First-principles data

* product complex of the gas-phase ligand exchange Cu(dmap)2 + Al(CH3)3 → Cu(dmap)(CH3) + Al(dmap)(CH3)2, doublet; dmap: 1-dimethylamino-2-propoxide: ωB97M-V//ωB97X-D3(BJ) (remark: not checked against measurements) enthalpy at 298 K relative to the separated reactants -236.3 kJ/mol